{"compound": "hexagonal MnNd4OSe6", "space_group": "P63mc", "method": "DFT-HSE06", "remark": "4f levels left out", "calculated direct band gap [eV]": 2.82}
{"compound": "HSO3F", "space_group": "P212121", "method": "DFT-HSE06", "calculated direct band gap [eV]": 8.40, "calculated SOC-corrected band gap [eV]": 8.40}
{"compound": "TlZnP3O9", "space_group": "Pbcm", "method": "DFT-r2SCAN", "calculated direct band gap [eV]": 4.89, "calculated SOC-corrected band gap [eV]": 4.63}
{"compound": "C14H14N4O3", "space_group": "P-1", "method": "DFT-HSE06", "calculated direct band gap [eV]": 2.27, "calculated SOC-corrected band gap [eV]": 2.20}
{"compound": "monoclinic Th2Ce3O9", "space_group": "Cm", "method": "DFT-HSE06", "calculated direct band gap [eV]": 0.26}
{"compound": "KCuF5", "space_group": "Imma", "method": "DFT-r2SCAN", "calculated direct band gap [eV]": 0.91}
{"compound": "TlI3", "space_group": "Pnma", "method": "DFT-HSE06", "calculated direct band gap [eV]": 2.30, "calculated SOC-corrected band gap [eV]": 2.01, "calculated minimum vertical band gap in the presence of SOC [eV]": 2.07}
{"compound": "monoclinic AcPr2K3Se6", "space_group": "C2/m", "method": "DFT-HSE06", "remark": "4f levels left out", "calculated direct band gap [eV]": 3.15, "calculated SOC-corrected band gap [eV]": 2.70, "calculated minimum vertical band gap in the presence of SOC [eV]": 3.09}
{"compound": "triclinic vanadyl difluoride", "space_group": "P1", "method": "DFT-HSE06", "calculated direct band gap [eV]": 2.37}
{"compound": "cubic HfRaS3", "space_group": "Pm-3m", "method": "DFT-HSE06", "calculated direct band gap [eV]": 1.87, "calculated SOC-corrected band gap [eV]": 1.45, "calculated minimum vertical band gap in the presence of SOC [eV]": 1.67}
{"compound": "orthorhombic EuLi2K5F10", "space_group": "Pnma", "method": "DFT-HSE06", "calculated direct band gap [eV]": 5.10}
{"compound": "Ag4ScF7", "space_group": "C2/m", "method": "DFT-HSE06", "calculated direct band gap [eV]": 2.72, "calculated SOC-corrected band gap [eV]": 2.57}
{"compound": "orthorhombic Ga2CoTeO8", "space_group": "Cmmm", "method": "DFT-HSE06", "calculated direct band gap [eV]": 2.43, "calculated SOC-corrected band gap [eV]": 2.39}
{"compound": "tetragonal Cu2YBa2TlO7", "space_group": "P4/mmm", "method": "DFT-HSE06", "calculated direct band gap [eV]": 2.63, "calculated SOC-corrected band gap [eV]": 2.46}
{"compound": "Ba2ZnWO6", "space_group": "Fm-3m", "method": "DFT-HSE06", "calculated direct band gap [eV]": 4.56, "calculated SOC-corrected band gap [eV]": 4.46, "calculated minimum vertical band gap in the presence of SOC [eV]": 4.54}
{"compound": "C19H15BBrNO2", "space_group": "P-1", "method": "r2SCAN+rVV10", "calculated direct band gap [eV]": 2.14}